Calculated properties

Q: What does r2SCAN give for an ordered alloy with B substituting for 1 of 16 Si atoms in Si in Fd-3m (neutral Si15B cell of symmetry F-43m, in tension along [111], other stresses relaxed)?
A: The strain energy (at 1% tensile strain) is 1.0 meV/atom, the strain energy (at 2.5% tensile strain) is 6.1 meV/atom, the strain energy (at 5% tensile strain) is 24.4 meV/atom, the strain energy (at 7.5% tensile strain) is 54.4 meV/atom, the strain energy (at 10% tensile strain) is 95.4 meV/atom and the strain energy (at 12.5% tensile strain) is 145.5 meV/atom.

Q: What does r2SCAN give for an ordered alloy with Ge substituting for 1 of 8 Al atoms in AlN in P6₃mc (wurtzite structure, neutral Al7GeN8 cell of symmetry P3m1, in shear on (10-10) along [-12-10], other stresses relaxed) (remark: run without spin, though a magnetic state lies lower at the highest stress)?
A: The strain energy (at 1.4% shear strain) is 0.1 meV/atom, the strain energy (at 2.4% shear strain) is 0.7 meV/atom, the strain energy (at 3.5% shear strain) is 2.1 meV/atom, the strain energy (at 7% shear strain) is 11.9 meV/atom, the strain energy (at 10.5% shear strain) is 30.1 meV/atom and the strain energy (at 14% shear strain) is 56.0 meV/atom.

Task: estimate the r2SCAN result for CoSi₂ in Fm-3m (fluorite-type structure, in biaxial tension in (111), equal strains in the plane, free along its normal) (remark: past the first instability in r2SCAN).
Answer: strain energy (at 6% biaxial strain) 95.0 meV/atom, strain energy (at 8% biaxial strain) 164.0 meV/atom, strain energy (at 10% biaxial strain) 245.6 meV/atom, strain energy (at 12% biaxial strain) 338.0 meV/atom, strain energy (at 14% biaxial strain) 439.6 meV/atom and strain energy (at 16% biaxial strain) 548.0 meV/atom

Q: What does r2SCAN give for SiO2 in P3121 (α-quartz structure, in tension along [2-1-13], other stresses relaxed) (remark: the indices depend on the axes' setting, which may be turned 180° about c from the usual one)?
A: The strain energy (at 31.2% tensile strain) is 522.0 meV/atom and the strain energy (at 31.9% tensile strain) is 542.4 meV/atom.